Calculated properties

crystal & method & remark & substitutional W energy relative to the most stable W site there [eV] & energy of the W_Ru–V_Ru pair relative to the most stable W state there [eV] \\
\hline
W diffusion along the Σ7 (0001) twist grain boundary in hcp Ru & r2SCAN meta-GGA & this method missed its lab check & 0.00 & 1.80 \\